First-principles data

Hf2Si (dihafnium silicide) [No. 140], Si self-interstitial (Si_i); r²SCAN + transition-state theory with r²SCAN vibrations (remark: this method missed its lab check on diffusion in compounds); log10 of the defect's own diffusion coefficient in cm²/s at 300 °C (along c): -7.1
amorphous InGaZnO4 cooled from the melt at 3 K/ps, O atom (bonded to 2 In and 1 Zn at 2.00 to 2.20 Å), defect-free, quenched sample 4; LAK on r²SCAN geometries (remark: such values missed their lab check; a learned potential made the glass); quadrupole coupling C_Q of ¹⁷O: 5.62 MHz